At the PBE+D3(BJ) level, moissanite-6H (SiC) (started as P63mc) (remark: doubtful: it includes the strain energy of another functional's geometry) shows an energy relative to the wurtzite structure of -3.91 meV/atom.
According to WC, GaN [P63/mmc] (remark: doubtful: it includes the strain energy of another functional's geometry) has an energy relative to the wurtzite structure of 575.9 meV/atom.